First-principles data

1. Si3N4/Si(111) interface with a nearby nitrogen vacancy, 2.4 Å into the amorphous Si3N4 from interface 1, at a site bonded to 3 Si, Fermi level at the VBM of Si, against N2 molecules: r²SCAN (remark: one site in one model; not checked against measurements) E_f (q = +1) 2.18 eV, E_f (q = 0) 4.31 eV
2. interstitial O near SiO2 on the (0001) and (000-1) faces of 4H-SiC, 0.3 Å into the 4H-SiC from interface 1, the Si face, (0001), of 4H-SiC against SiO2, bonded to 1 C + 1 Si at charge 0, bonded to 4 Si at charge -2, Fermi level at the VBM of 4H-SiC, against O2 molecules: HSE06 (remark: one site in one model; its depth differs with its charge; not checked against measurements) E_f (q = -1) 5.38 eV, E_f (q = -2) 6.43 eV
3. Al atom adsorbed on Ru(0001) at an Al precoverage of 13.8 nm⁻², 1.02 nm² cell: RPBE//rev-vdW-DF2 (remark: the same calculation in rev-vdW-DF2 missed its lab check on clean surfaces; the surface itself rearranges) ΔE_form vs. Al(s) -0.38 eV, adsorption energy difference from the bare surface (positive if weaker) 0.13 eV
4. O_i in a-In-Ga-Zn-O (In:Ga:Zn = 1:2:1), at a site where it rests at charge 0 as a peroxide ion, with O bonded to In at 2.11 Å, Zn at 2.11 Å, and O bonded to Ga at 1.85 Å, In at 2.32 Å, Fermi level at the conduction band minimum, against ½O2: HISS (remark: a learned potential made the glass; not checked against measurements, and a related check on crystals missed; a single hole may be bound too weakly; one site in one model) E_f (q = -1) -0.44 eV
5. N(CH3)2-precovered (3.5 nm⁻²), Si-terminated NiSi2(111) with adsorbed NiCl, 1.15 nm² cell: optB88-vdW//rev-vdW-DF2 (remark: the same calculation in rev-vdW-DF2 missed its lab check on clean surfaces) E_f [reference phases: Ni(s), HCl(g), H2(g)] -1.36 eV, adsorption energy difference from the bare surface (positive if weaker) 0.00 eV
6. O-site Cl dopant in amorphous InGaZnO (In/Ga/Zn = 5/1/3), at an O site originally bonded to Zn at 2.10 Å, In at 2.10 Å, In at 2.12 Å, In at 2.33 Å, Fermi level at the conduction band minimum, against ½Cl2 and ½O2: HSE06 (relaxed in HSE06) (remark: a learned potential made the glass; not checked against measurements; one site in one model; includes a lasting rearrangement of the glass) E_f (q = +1) 1.21 eV
7. V_O+H defect, one H occupying the O vacancy, in amorphous In2O3 (cells of 150 atoms), mean over sites, Fermi level at the conduction band minimum, against ½O2 and ½H2: HSE06 (remark: a learned potential made the glass; not checked against measurements) E_f (q = +1) 2.27 eV
8. interstitial O near the interface of SiO2 on Si3N4, 1.4 Å into the amorphous Si3N4 from interface 2, bonded to 2 Si at charge +2, bonded to 2 Si at charge -2, Fermi level at the VBM of amorphous Si3N4, against O2 molecules: r²SCAN (remark: one site in one model; includes a wider rearrangement of the stack; the defect moves or rebonds away from this site; not converged with the cell's size; its depth differs with its charge; not checked against measurements) E_f (q = +2) 0.04 eV